DFT results

MgPd3Au3 (P63/m); vdW-DF3-opt2; electronic density of states near the Fermi level (within about 0.4 eV): 0.340 states/eV per atom
B2 PuSe, neutral Pu vacancy, calculated in a cell of 32 atoms; r2SCAN; electronic density of states near the Fermi level (within about 0.4 eV): 0.869 states/eV per atom; spin polarization around the Fermi energy: 99.28 %; net spin magnetization integrated over the cell: 88 Bohr magnetons; highest spin moment of any atom: 5.349 Bohr magnetons